* AuMgBa2 [P4/mmm]: PET-OMat-S (machine-learned potential) K_0 22 GPa
* CoMn2V [Fm-3m]: PBEsol (remark: doubtful) K_0 194 GPa
* SnAuAgSrS4 [C2]: PET-OMat-S+D3(BJ) (machine-learned potential) K_0 37 GPa
* Sn2GeTeSe3 [Cm]: PBEsol K_0 47 GPa
* B5P2AsBiSb [P1]: HSE06 K_0 135 GPa
* ordered Mg1.5Cd0.5Pt3Si [R3m]: SevenNet-0 (machine-learned potential) K_0 142 GPa
* BiInTe2 [R3m]: PBEsol K_0 31 GPa
* Ga3RhIr2Fe3Ti2Hf [Cm]: MACE-MPA-0 (machine-learned potential) K_0 187 GPa
* ordered Ag2Si0.5Ge0.5SeTe2 [Cm]: PET-OMAD-S (machine-learned potential) K_0 46 GPa
* HfPd5Al [P4/mmm]: HSEsol K_0 180 GPa
* Sc4As2PSe [P4/mmm]: MACE-MPA-0 (machine-learned potential) K_0 89 GPa
* ordered Rb0.5K0.5AgCl3 [P-1]: BEEF-vdW K_0 13 GPa